Computed values

KIr2O4 in Pmmn, neutral missing O atom, in the oxygen-rich limit; r2SCAN; E_f: 2.67 eV
Hf5Sn7O24 in P2; r2SCAN+rVV10; crystal density: 8.14 g/cm³; energy above the lowest-energy combination of other phases: 28 meV atom⁻¹; cohesion energy: 6.22 eV per atom
ScInO3 in R3c; HSE06; theoretical electronic band gap: 4.44 eV
RbLi5Mg3V4Si16O48 in P-1; r2SCAN; K0: 49 GPa
LiCuGa2O4 in Pc; r2SCAN; atomic volume: 11.3 Å3/atom
Y7TiGeW7O32 in P1; HSE06; theoretical electronic band gap: 1.70 eV
Ag10Si4O13 in P-1; r2SCAN; enthalpy of formation: -1.41 eV per atom
Mo4NiGe3 in I4/mcm; r2SCAN; atomic volume: 14.4 Å3/atom
Ba7AgCu8Si16O48 in P1; HSE06; enthalpy of formation: -2.49 eV per atom
Sr2FeMoO6 in Fm-3m, (1 1 1) surface; r2SCAN; surface formation energy: 1.19 J/m^2
Mo5B5Sb in Cmmm; r2SCAN; net magnetic moment μ: 0.00 μB per atom
Zr5Pt2Cu3In3Sn2 in C2; r2SCAN+rVV10; energy above the lowest-energy combination of other phases: 26 meV atom⁻¹
NiZr2N2Se2 in R-3m; r2SCAN; crystal density: 6.47 g/cm³; energy above the lowest-energy combination of other phases: 15 meV atom⁻¹; cohesion energy: 5.82 eV per atom
TiTaB3 in Cmcm; r2SCAN; theoretical electronic band gap: 0.00 eV
ordered In0.5Ga0.5Te in R3m; r2SCAN; net magnetic moment μ: 0.00 μB per atom
KHfON in P4/nmm; r2SCAN; atomic volume: 17.1 Å3/atom
Sc2Zr7N10 in P63/mmc, (0001) surface; r2SCAN; surface formation energy: 0.35 J/m^2
In2Hf3O9 in C2, carriers: electrons; HSE06; effective mass m* of electrons along the axis of smallest mass from the HSE06 hybrid functional: 0.37 m0; largest principal electron effective mass (HSE06): 0.60 m0; assured HSE06 electron DOS effective mass: 0.45 m0; electron Fermi-surface complexity factor calculated with the HSE06 hybrid functional: 1; assured electron complexity factor (HSE06): 1; smallest HSE06-calculated vertical energy difference between the electron band and the next band near the CB edge: 1.71 eV
BeB10C4 in C2, (1 1 -1) surface; r2SCAN (remark: may be polar); surface formation energy: 2.65 J/m^2
ScAl3O6 in R-3; r2SCAN; atomic volume: 9.3 Å3/atom
PbO in P4/nmm; r2SCAN; enthalpy of formation: -1.25 eV per atom [experiment: formation enthalpy -219.4 kJ/mol (litharge, 298.15 K)]
MgZn2TeSe2 in P2_1; r2SCAN+rVV10; net magnetic moment μ: 0.00 μB per atom
Fe12CN2 in C2/c; r2SCAN; largest site-resolved magnetic moment: 2.68 μ_B; magnetisation μ0M: 2.22 T; magnitude of the spin polarisation P at the Fermi energy: 35 %; energy advantage of parallel spin alignment over the best alternative arrangement: 83 meV per magnetic atom
Na3V4B10F2 in R-3m; r2SCAN; net magnetic moment μ: 0.00 μB per atom
Sc2SbSe in Pnma; r2SCAN; crystal density: 5.16 g/cm³; energy above the lowest-energy combination of other phases: -15 meV atom⁻¹; cohesion energy: 4.78 eV per atom; DOS at EF: 0.43 per eV per atom
inverse Heusler Mn2NiSn; r2SCAN; crystal density: 8.04 g/cm³; energy above the lowest-energy combination of other phases: 58 meV atom⁻¹; cohesion energy: 3.71 eV per atom; DOS at EF: 0.57 per eV per atom
MgZn2Be3S6 in Pna2_1; r2SCAN; net magnetic moment μ: 0.00 μB per atom
ordered Ba0.2Ca0.8Te in R-3m, missing Te atom; the study of a defect (r2SCAN+rVV10, against HSE06's band edges); ΔEf of the defect at midgap under optimal growth conditions for its formation: -0.11 eV
HgZnSnGeP4 in I-4; r2SCAN; r2SCAN high-frequency relative permittivity: 12.03
Ba4ZrAs4 in P4_2/nmc; G₀W₀@r2SCAN (with r2SCAN's spin-orbit coupling added); smallest direct bandgap in single-shot GW (G₀W₀) with spin–orbit effects: 1.62 eV; theoretical energy of the minimum direct gap above Eg in G₀W₀ with SO coupling: 0.02 eV
Zr2Fe3Ni in Pmma, (1 0 0) surface; r2SCAN; surface formation energy: 2.40 J/m^2
Ga2Si2O7 in C2/c; r2SCAN; atomic volume: 11.0 Å3/atom